Calculations on Fe$_{5}$Co$_{2}$Ni (R3m) (biaxially strained by +3.6% in the (0001) plane) with DFT (r2SCAN) yield a perpendicular strain ε$_{⊥}$ along the (0001) normal of -1.630 %. With r2SCAN+D3(BJ), we obtain for Sn$_{3}$Pt$_{2}$Se$_{10}$ (P$\bar{3}$m1) (biaxially strained by -1% in the (0001) plane) a perpendicular strain ε$_{⊥}$ along the (0001) normal of 1.317 %.